Calculated properties

compound	system	theory	remark	result
reaction MoH2Cp2* + O* → MoH2(Cp)* + cyclo[CH(O)CHCHCHCH]* on Mo(321) precovered with 10.8 O per nm²	periodic surface cell of 1.67 square nanometres	harmonic transition-state theory on optB88-vdW//rev-vdW-DF2	the same calculation in rev-vdW-DF2 missed its lab check on clean surfaces' barriers; an adsorbate's ring lies on the surface, and has nearly left its metal; an adsorbed state may be short-lived; it may split as it lands; the barrier may be far too high, as the path may not begin at the reactant's lowest pose; the layer rearranges into a higher form than its reference, and a lower one may exist; the barrier may be too low, as DFT didn't follow the whole path; DFT didn't follow the whole path; may be too fast, as any rise to the separated fragments isn't counted	log10 of the forward rate coefficient in s⁻¹ per surface site at 200 °C, for unit coverages of the reactants -17.8; log10 of the forward rate coefficient in s⁻¹ per surface site at 300 °C, for unit coverages of the reactants -12.5; log10 of the forward rate coefficient in s⁻¹ per surface site at 400 °C, for unit coverages of the reactants -8.8
surface step Si3H8* → SiH3SiH2* + SiH3* on Si-terminated C54-TiSi2(111) with a preadsorbed CH3CH(CH3)O coverage of 4.4 nm⁻²	periodic surface cell of 1.36 square nanometres	harmonic transition-state theory on rev-vdW-DF2	this method missed its lab check on clean surfaces' barriers; the surface itself rearranges; the layer rearranges into a lower form than its reference; an adsorbed state may be short-lived; it may split as it lands; the layer has a lower arrangement that the search missed; the saddle has no imaginary mode on a rigid slab; counts from the reactant's rearranged layer; the top may be too high, as its layer is in a higher form than the reactant's; the search may have missed a lower arrangement of the layer	log10(k_f/s⁻¹) at 200 °C -17.1; log10(k_f/s⁻¹) at 300 °C -12.6; log10(k_f/s⁻¹) at 400 °C -9.5
the reaction Co(acac)3* → Co(acac)2* + acac* on Co/Si-terminated CoSi(100) precovered with 14.1 Si per nm²	1.56 nm² cell, acac: acetylacetonate	harmonic transition-state theory on optB88-vdW//rev-vdW-DF2	the same calculation in rev-vdW-DF2 missed its lab check on clean surfaces' barriers; the surface itself rearranges; may be too fast, as any rise to the separated fragments isn't counted	log10(k_f/s⁻¹) at 200 °C 13.0; log10(k_f/s⁻¹) at 300 °C 13.1; log10(k_f/s⁻¹) at 400 °C 13.1
the reaction N2O* → N2* + O* on Ru(0001) precovered with 1.3 dmbd per nm²	1.59 nm² cell, dmbd: 2,3-dimethylbutadiene	harmonic transition-state theory on RPBE//rev-vdW-DF2	-	log10(k_f/s⁻¹) at 200 °C 11.9; log10(k_f/s⁻¹) at 300 °C 12.2; log10(k_f/s⁻¹) at 400 °C 12.4; log10 of the site-normalized backward rate constant in s⁻¹ at unit coverages, 300 °C -15.1; log10(reaction probability per collision from the gas) at 300 °C, site blocking by the layer ignored -2.6
the reaction cyclo[CH2CH2CH2CH2CH]* → cyclo[CH2CH2CH2CHCH]* + H* on Al/Cu-terminated θ-CuAl2(101)	-	harmonic transition-state theory on rev-vdW-DF2	this method missed its lab check on barriers	log10(k_f/s⁻¹) at 200 °C 2.6; log10(k_f/s⁻¹) at 300 °C 4.4; log10(k_f/s⁻¹) at 400 °C 5.6; log10 of the site-normalized backward rate constant in s⁻¹ at unit coverages, 300 °C 7.2
reaction Cu(dmap)2* + H* → Cu(dmap)* + Hdmap* on Al/Cu-terminated η2-CuAl(001) (axes b < c < a)	Hdmap: 1-dimethylamino-2-propanol, dmap: 1-dimethylamino-2-propoxide	harmonic transition-state theory on rev-vdW-DF2	this method missed its lab check on barriers	log10 of the forward rate coefficient in s⁻¹ per surface site at 200 °C, for unit coverages of the reactants -4.7; log10 of the forward rate coefficient in s⁻¹ per surface site at 300 °C, for unit coverages of the reactants -1.3; log10 of the forward rate coefficient in s⁻¹ per surface site at 400 °C, for unit coverages of the reactants 1.1; log10 of the site-normalized backward rate constant in s⁻¹ at unit coverages, 300 °C 2.4
the reaction SiHCl3* → SiHCl2* + Cl* on Ni/Si-terminated NiSi(111) precovered with 1.9 (EtCp) per nm²	1.54 nm² cell	harmonic transition-state theory on RPBE//rev-vdW-DF2	the layer rearranges into a higher form than its reference, and a lower one may exist; the reactant is unbound in this method, so this means little	log10(k_f/s⁻¹) at 200 °C -2.2; log10(k_f/s⁻¹) at 300 °C 0.3; log10(k_f/s⁻¹) at 400 °C 2.1
surface reaction N2H4(ads) → 2 NH2(ads) on Rh(111) with 1.3 preadsorbed Cp ligands per nm²	periodic surface cell of 1.57 square nanometres	harmonic transition-state theory on r²SCAN+rVV10//rev-vdW-DF2	the same calculation in rev-vdW-DF2 missed its lab check on clean surfaces' barriers; the slab's lower magnetic state isn't used	log10(k_f/s⁻¹) at 200 °C 9.4; log10(k_f/s⁻¹) at 300 °C 10.1; log10(k_f/s⁻¹) at 400 °C 10.6; log10 of the site-normalized backward rate constant in s⁻¹ at unit coverages, 300 °C -3.9
CNH2* → CNH* + H* on the Al-terminated D0₂₃ ZrAl3(110) surface	-	harmonic transition-state theory on optB88-vdW//rev-vdW-DF2	the same calculation in rev-vdW-DF2 missed its lab check on barriers	log10(k_f/s⁻¹) at 200 °C 2.7; log10(k_f/s⁻¹) at 300 °C 4.5; log10(k_f/s⁻¹) at 400 °C 5.7; log10 of the site-normalized backward rate constant in s⁻¹ at unit coverages, 300 °C 3.8
Co(CH2CHCH2)(CO)3(ads) → Co(CO)3(ads) + CH2CHCH2(ads) on mixed-terminated (Co/Si) CoSi2(110)	-	harmonic transition-state theory on rev-vdW-DF2	this method missed its lab check on barriers; an adsorbed state has a lower form, perhaps behind a barrier; the path may rise further; only an estimate, as no saddle converged; further bonds break past the saddle	log10(k_f/s⁻¹) at 200 °C 11.3; log10(k_f/s⁻¹) at 300 °C 11.4; log10(k_f/s⁻¹) at 400 °C 11.5
reaction H2* → 2 H* on Al-terminated γ-TiAl(110) precovered with 10.2 CH3 per nm²	periodic surface cell of 1.37 square nanometres	harmonic transition-state theory on rev-vdW-DF2	this method missed its lab check on clean surfaces' barriers; the surface itself rearranges; the layer rearranges into a lower form than its reference; the layer has a lower arrangement that the search missed; counts from the reactant's rearranged layer; may include a further rebuilding of the surface	log10(k_f/s⁻¹) at 200 °C -2.8; log10(k_f/s⁻¹) at 300 °C -0.6; log10(k_f/s⁻¹) at 400 °C 1.0; log10 of the site-normalized backward rate constant in s⁻¹ at unit coverages, 300 °C -10.0
CH2NCH(ads) → CH2(ads) + HCN(ads) on Ni2Al3(10-11) with Al termination	-	harmonic transition-state theory on r²SCAN+rVV10//rev-vdW-DF2	the same calculation in rev-vdW-DF2 missed its lab check on barriers	log10(k_f/s⁻¹) at 200 °C 3.6; log10(k_f/s⁻¹) at 300 °C 5.3; log10(k_f/s⁻¹) at 400 °C 6.5; log10 of the site-normalized backward rate constant in s⁻¹ at unit coverages, 300 °C -3.7